Calculated properties

Task: estimate the DFT-r2SCAN result for geikielite (magnesium metatitanate).
Answer: theoretical band gap E$_{g}$ 4.09 eV
Experimentally, MgTiO3 (R-3) has a band gap of 3.7 eV (geikielite).